Computed values

La2Ru2Ge (#15) by DFT-r2SCAN => Ru–Ge nearest-neighbor distance 2.59 Å, La–Ru nearest-neighbor distance 2.93 Å
Li4Dy3ScS8 (#166) by DFT-r2SCAN => Sc–S nearest-neighbor distance 2.63 Å, Li–S nearest-neighbor distance 2.69 Å, Dy–S nearest-neighbor distance 2.71 Å
GaCr4S8 (#216) by DFT-r2SCAN => Ga–S nearest-neighbor distance 2.29 Å, Cr–S nearest-neighbor distance 2.34 Å
BiInBr4 (#15) by r²SCAN+rVV10 => Bi–Br nearest-neighbor distance 2.78 Å, In–Br nearest-neighbor distance 3.14 Å
C14 Laves phase DyMg2 by DFT-r2SCAN => shortest Mg–Mg distance 2.94 Å, Dy–Mg nearest-neighbor distance 3.52 Å
SrAgGa4 (#63) by DFT-r2SCAN => Ag–Ga nearest-neighbor distance 2.60 Å, shortest Ga–Ga distance 2.64 Å, Sr–Ga nearest-neighbor distance 3.03 Å
ScMgRhZn (#216) by DFT-r2SCAN => Mg–Rh nearest-neighbor distance 2.78 Å, Sc–Zn nearest-neighbor distance 2.78 Å
K2LaInI6 (#146) by r²SCAN+rVV10 => La–I nearest-neighbor distance 3.16 Å, In–I nearest-neighbor distance 3.36 Å, K–I nearest-neighbor distance 3.45 Å
Sc2PtCuGa4 (#38) by DFT-r2SCAN => Cu–Ga nearest-neighbor distance 2.50 Å, shortest Ga–Ga distance 2.51 Å, Pt–Ga nearest-neighbor distance 2.55 Å, Sc–Cu nearest-neighbor distance 2.77 Å, Sc–Pt nearest-neighbor distance 2.79 Å
CsRbK4Bi2 (#187) by r²SCAN+rVV10 => K–Bi nearest-neighbor distance 3.55 Å, Cs–Bi nearest-neighbor distance 3.71 Å, Rb–Bi nearest-neighbor distance 3.71 Å
RbLiZnBr4 (#11) by r²SCAN+rVV10 => Zn–Br nearest-neighbor distance 2.37 Å, Li–Br nearest-neighbor distance 2.51 Å, Rb–Br nearest-neighbor distance 3.38 Å
C7H2Ag2O6 (#15) by r²SCAN+rVV10 => H–C nearest-neighbor distance 1.08 Å, C–O nearest-neighbor distance 1.25 Å, Ag–O nearest-neighbor distance 2.29 Å